Within r²SCAN-D4/SMD//B3LYP-D4, the aqueous oxidation of the Si-As bond of SiH2(OH)-AsH2 (a cluster model of arsenic-doped silicon) by HO2⁻ (microsolvated by 3 additional H2O, c(etchant) = 1 mol/L, oxidation in multiple steps) (remark: this method missed its lab check) is found to have an effective activation Gibbs energy at 25 °C (maximum rise above the lowest preceding minimum, reactants included) of 38.1 kJ mol⁻¹ and a log10 k (Eyring, per bond, k in s⁻¹, 25 °C, 1 M etchant) of 6.1. Within transition-state theory on optB88-vdW//r²SCAN+rVV10, the reaction [C5HF6O2]* + Hf(NMe2)4 → NMe2* + [C5HF6O2]Hf(NMe2)3* (Hf(NMe2)4 = tetrakis(dimethylamido)hafnium) at a full inhibitor layer of hexafluoroacetylacetone (enol) (bound by Hhfac → C5HO2F6* + ½ H2; 2.7 per nm²) on clean Cu(111) (1.48 nm² supercell, gas pressure 10 Pa) (remark: not checked against measurements; from a constrained structure, not a true saddle; with estimated vibrations) is found to have a log10 k_fwd (k_fwd in s⁻¹, adsorbed reactant) at 250 °C of -4.4. gaseous BH2I⁺ (doublet, cation of: iodoborane) was studied in ωB97X-D3(BJ), where its boron–hydrogen distance (centre to ligand) equals 1.186 Å, its distance between B and I equals 2.128 Å, its H–B–H angle equals 132 deg and its bond angle ∠(H–B–I) equals 114 deg. The band of the O-H stretch of weakly hydrogen-bonded OH bonded to Hf and Si (one mode per cell) at the reacting site after the step O-HfCl3* + H2S → O-HfCl2(SH)* + HCl (earlier: HfCl4 binds at O-H and loses Cl as HCl) on α-cristobalite SiO2(101) with 4.9 single silanols per nm² (1.6 nm² cell) was studied in DFT-PBEsol (remark: not checked against measurements; the product may have lower forms), where its infrared intensity I_⊥ (per cell, field perpendicular to the surface plane) equals 1.6 km/mol. N at the Σ11 (113)[1-10] symmetric tilt grain boundary of fcc Ir (most favorable interstitial site, 1 solute per 0.86 nm² of boundary) was studied in DFT (r2SCAN) (remark: this method missed its lab check), where its segregation energy relative to an interstitial site in bulk Ir (negative = favorable segregation) equals -0.50 eV. A free-standing (001) nanofilm (thickness 1.49 nm) of TiSi2 (space group #70) (a < b < c, 7 atomic layers thick, T = 300 K, transport along [1-10]) was studied in DFT (r2SCAN) (remark: not checked against measurements), where its width-normalized ballistic conductance equals 7.05 G₀/nm, its Sharvin conductance per unit cross section G_Sh/A equals 0.366 ×10¹⁵ S/m², its ballistic conductance per unit area relative to bulk equals 0.589 and its CRTA conductivity divided by the bulk value at identical τ equals 0.366. Within ωB97X-D3(BJ), gaseous SnF4(NMe3)⁻ (doublet, anion of: tetrafluoro(trimethylamine)tin) is found to have a Hirshfeld atomic charge of Sn of 0.45 e, a lowest Hirshfeld partial charge on any F atom of -0.38 e, a most positive Hirshfeld charge on a single F atom of -0.34 e, a Hirshfeld charge on the trimethylamine ligand of 0.02 e, an unpaired spin population on tin from Hirshfeld analysis of 0.56 and a lowest Hirshfeld spin population on a single F atom of 0.01. Randomly distributed Ru vacancies in RuSi (space group #221) (6.1 defects per 100 lattice sites, i.e. 12% of the Ru sublattice) was studied in DFT-PBEsol, where its typical Ru–Ru nearest-neighbor distance equals 2.88 Å, its typical nearest-neighbor distance from Ru to Si equals 2.47 Å and its typical Si–Si nearest-neighbor distance equals 2.78 Å. Within DFT (r2SCAN), S on O's site in rutile GeO2 (space group P42/mnm) is found to have a Q_Bader(S), q = +2 of 0.07 e, a Q_Bader(S), q = +1 of -0.49 e and a Q_Bader(S), q = 0 of -0.85 e. Within DFT-PBEsol, polar Pca2₁ ZrO2 with cation-site Al and anion-site F fractions of 12.5% and 6.25% respectively (unstressed, one Zr28Al4O60F4 special quasi-random structure, single-domain, long axis labelled 1, positive 3 along the polarization relative to the fluorite parent phase) (remark: not checked against measurements; the polar phase is strongly distorted; a more distorted form of the stress-free polar phase is lower) is found to have a piezoelectric coefficient e33 of -2.68 C/m², a piezoelectric coefficient e31 of -3.03 C/m², a piezoelectric coefficient e32 of -2.30 C/m², a piezoelectric coefficient e15 of -0.40 C/m² and a piezoelectric coefficient e24 of 0.53 C/m². Randomly distributed Cu vacancies in Cu3Al (space group #59) (mean over directions with stationary atoms, defect-to-lattice-site ratio 6.2:100, or 8% of the copper positions) was studied in LDA + Kubo-Greenwood on PBEsol geometries (remark: not checked against measurements; a cell changed shape, which a film might not allow), where its residual electrical resistivity equals 15.0 micro-ohm cm and its concentration-normalised residual resistivity of the defects equals 2.4 μΩ cm per % of sites. Within hybrid DFT (HSE06), an N vacancy near the SiO2/Si3N4 interface (0.3 Å deep in the a-Si3N4 layer measured from interface 2, bonded to 3 Si) (remark: one site in one model) is found to have an integrated spin density in charge state 0 of 1 Bohr magnetons, a smallest Si-Si interatomic distance across the vacant site (charge state 0) of 2.30 Å and a maximum Hirshfeld spin moment on a single atom (Si), charge state 0 of 0.45 Bohr magnetons. An O atom (bonded to 1 Ga at 1.88 Å, 2 Zn at 1.98 to 2.07 Å and 1 In at 2.23 Å; 6.5 Å into the amorphous InGa3Zn2O8 from the interface) in a stack of amorphous Al2O3 film on amorphous InGa3Zn2O8 was studied in hybrid DFT (HSE06) (remark: one small model of the interface), where its O IAO charge (ground state) equals -1.03 e. Within LC-ωPBE-D3(BJ)/SMD//B3LYP-D4, Si–F bond scission by OH⁻(aq) in the SiH(SiH3)2–F cluster representing a halogen-etched Si surface (1 M etchant, 3 more waters treated explicitly, associative channel) (remark: this method missed its lab check; the change with temperature is unreliable; rough, as its top isn't a saddle) is found to have a log10 k (Eyring, per bond, k in s⁻¹, 80 °C, 1 M etchant) of 5.8. A Ga atom (bonded to 4 O; 2.70 Å from the defect) at an O vacancy (charge +2; the missing O was bonded to 1 In, 1 Ga and 1 Zn; nearest metals Zn at 2.3 Å, In at 2.6 Å, Ga at 2.7 Å, Zn at 3.2 Å and In at 3.4 Å) in amorphous InGaZnO4 was studied in LAK on r²SCAN geometries (remark: such values missed their lab check; a learned potential made the glass), where its gallium-71 quadrupolar coupling C_Q equals 15.3 MHz. Within PBEsol on rescaled r²SCAN geometries, hydrogen interstitial migration in Ag (space group #225) (remark: the same calculation in r2SCAN missed its lab check on activation energies) is found to have a migration barrier for 3D diffusion without ZPE correction of 0.26 eV and a 3D diffusion barrier with r2SCAN zero-point correction of 0.32 eV. Within r²SCAN ΔSCF, a Zn atom (neighbours O at 2.05, 2.06, 2.07, 2.10 and 2.31 Å; nearest metal Zn at 2.82 Å) in amorphous phase of In-Ga-Zn-O with 1:1:2 cation stoichiometry (quenched, defect-free, sample ID 5) (remark: not checked against measurements; a learned potential made the glass) is found to have a ΔE_B(Zn 2p) with respect to the pristine-film Zn average of 0.40 eV. Within scalar-relativistic Hartree-Fock, the technetium–indium neutral-atom pair in isolation (lowest state found, E(AB) − E(A) − E(B)) (remark: not checked against measurements) is found to have an E_int at R = 1.4 Å of 50.14 eV, an E_int at R = 1.5 Å of 34.73 eV, an E_int at R = 1.6 Å of 23.40 eV, an E_int at R = 1.8 Å of 10.64 eV, an E_int at R = 2 Å of 4.787 eV and an E_int at R = 2.2 Å of 2.125 eV. Within rev-vdW-DF2, SiFN(CH3)2(ads) → N(CH3)2(ads) + SiF(ads) on IrSi(011) with Si termination, axes b < a < c is found to have a N-Si bond length in the transition state (breaking bond) of 2.65 Å, an imaginary frequency of the transition state (magnitude, rigid slab) of 152 cm⁻¹, a q_ads(TS), net Bader charge of 0.15 e and a ZPE correction to the forward barrier of -0.06 eV. The zinc interstitial in cubic diamond (C) (charge state +2, free-carrier scattering neglected, defect concentration 1 × 10²⁰ cm⁻³) was studied in PBEsol (partly with r²SCAN force constants) + T-matrix and Boltzmann transport (remark: the same calculation in r2SCAN missed its lab check on dopants that give free carriers; may not be converged in the phonon mesh; from a small supercell, whose images affect the defect strongly), where its κ_L at 200 K equals 371 W m⁻¹ K⁻¹, its κ_L at 400 K equals 296 W m⁻¹ K⁻¹ and its κ_L at 600 K equals 288 W m⁻¹ K⁻¹. Within optB88-vdW//rev-vdW-DF2, the reaction CHC* → C2* + H* on Mo(110) precovered with 14.3 O per nm² (1.12 nm² cell) (remark: not checked against measurements; the surface itself rearranges; the layer rearranges into a higher form than its reference, and a lower one may exist; an adsorbed atom has sunk below the surface; the search may have missed a lower arrangement of the layer) is found to have a surface reaction energy ΔE, each adsorbate in its own cell of 0.39 eV. Within DFT (r2SCAN), a Zn atom (bonded to 4 O; 3.76 Å from the defect) at interstitial H (charge +1; as a hydroxyl; nearest metals Zn at 2.5 Å, In at 2.5 Å, Zn at 2.7 Å, In at 2.8 Å and Ga at 3.5 Å) in amorphous phase of In-Ga-Zn-O with 3:1:2 cation stoichiometry (remark: such values missed their lab check; a learned potential made the glass; includes a lasting rearrangement of the glass) is found to have a ⁶⁷Zn quadrupolar coupling constant C_Q of -15.2 MHz and an EFG tensor asymmetry of 0.65. Within transition-state theory on optB88-vdW//r²SCAN+rVV10, the reaction Mo(CO)6 → Mo(CO)5* + CO* at a full inhibitor layer of hexafluoroacetylacetone (enol) (bound by Hhfac → C5HO2F6* + ½ H2; 2.0 per nm²) on clean W(110) (1.48 nm² supercell, gas pressure 10 Pa) (remark: not checked against measurements; from a constrained structure, not a true saddle; the inhibitors move aside, over an unknown barrier; the top may be a constrained point on the way into the layer; with estimated vibrations) is found to have an E_a(from adsorbed state, 250 °C) in the Arrhenius rate law of 1.00 eV, a log10 k_fwd (k_fwd in s⁻¹, adsorbed reactant) at 250 °C of 3.8, a base-10 logarithm of the reverse rate coefficient in s⁻¹ at 250 °C of 5.9 and a log10 of the forward rate per site in s⁻¹ at 250 °C, ignoring the reverse reaction of -3.5. Within ωB97M-V//r²SCAN+rVV10, the ligand transfer F* + TiCl4 → Cl* + TiFCl3, which hands Cl to the added Hf atom (originally bonded to 6 F) on HfF4(100) surface with one added formula unit of HfF4 (1.52 nm² supercell) (remark: r2SCAN+rVV10 missed its lab check on barriers; a higher saddle may lie on the way) is found to have an energy barrier from the adsorbed state of 0.16 eV, a saddle-point energy relative to the separated reactants of -1.00 eV, a reverse barrier from the adsorbed products of 0.06 eV and a highest overall barrier between any state and a later state, with the desorption step counted of 1.17 eV. Within r²SCAN+rVV10, the etch step (*Ge)2(*GeCl)GeCl + H(g) → (*Ge)2GeHCl + *GeCl• (H• breaking the Ge-Ge dimer bond) on Cl-terminated Ge(100)-(2×1), one Cl per dimer atom (1.28 nm² supercell) (remark: the radical is already chemically bound) is found to have a ZPE correction to E_ads before reaction of 0.1 eV. A surface Rh atom (bonded to 9 Rh, and to Cl of the adsorbate; 0.1 Å above the adsorbate-free surface's top heavy atom) beside intact adsorbed SiMe3Cl on bare Rh(111) (coverage 1.01 per nm²) was studied in RPBE ΔSCF on r²SCAN+rVV10 geometries (remark: its lab check passed, but had no case like this; at best metastable, as a reacted form is lower), where its Rh 3d5/2 BE (vs. E_F, one-point calibration to experiment) equals 306.90 eV and its Rh 3d5/2 core-level shift with respect to the substrate line equals -0.32 eV. Within DFT-PBEsol, polar Pca2₁ Hf0.5Zr0.5O2 containing Eu on 6.25% of cation sites together with compensating O-site vacancies on 1.56% of O sites (relaxed lattice parameters and positions (zero stress), one Hf15Zr15Eu2O63 SQS, no configurational averaging) is found to have an average clamped static dielectric constant of 24.5, a static dielectric constant along the long a axis at fixed strain of 21.3, a b-axis static k value at fixed strain of 26.2 and a static k value along the polar c axis at fixed strain of 25.9. Within DLPNO-CCSD(T)/CBS//B3LYP-D4 plus ωB97M-V/SMD solvation, the aqueous reaction SiHF(SiH3)2 + H2O → SiF(OH)(SiH3)2 + H2 (undissociated molecules at 1 mol/L in pure water, no explicit solvent) (remark: checked against only a few measurements) is found to have a Gibbs free energy of reaction at 25 °C of -73.1 kJ mol⁻¹. Within PBE0-D3(BJ), the gas-phase reaction InI3 → InI2 + I (remark: not checked against measurements) is found to have a reaction enthalpy for bond cleavage at 298 K of 242.4 kJ mol⁻¹ and a molar reaction entropy Δ_rS_m at 298 K and 1 bar of 144 J/(mol K). Within PBE0-D3(BJ)//ωB97X-D3(BJ), the gas-phase dissociative electron attachment e⁻ + MnCp(OH) → MnCp + OH⁻ (remark: not checked against measurements) is found to have a thermochemical threshold E_th(0 K) of 2.45 eV. Within DD-r²SCAN, Te on O's site in beta-Ga2O3 (space group C2/m) (on the O site with 3 Ga neighbours at a mean 1.91 Å, net spin 1 μB at charge +1 and 0 μB at charge 0) (remark: one charge is never the lowest (negative U); such values missed their lab check) is found to have a PL FWHM (0 K, electron capture, initial charge +1) of 0.48 eV. Within DD-RSH-CAM, an arsenic dopant on a tungsten site in 2H-WS2 (space group #194) (remark: this charge state isn't settled) is found to have a d_NN(As–S) at q = -2 of 2.41 Å and a displacement of As from the lattice site in charge state -2 of 0.33 Å.